TiSnS4 in I-4, No. 82, -3% axial strain in the [001] direction
functional: DFT-LDA
lattice constant a: 5.362 Å
lattice constant c: 9.879 Å
density: 3.448 g/cm³
mean distance to the nearest neighbour: 2.271 Å
shortest distance from S to its first shell of neighbours: 2.245 Å
longest distance from S to its first shell of neighbours: 2.401 Å